Simulation summary

SG4 gives MgAuCu2 intermetallic (I4/mmm) a density of states within about 0.2 eV of the Fermi level of 0.298 states/eV per atom and a mean Fermi velocity of 10.84 10⁵ m/s.
HSE06+D3(BJ) predicts that V2CP2 (C2/m) has a density of states within about 0.2 eV of the Fermi level of 0.252 states/eV per atom.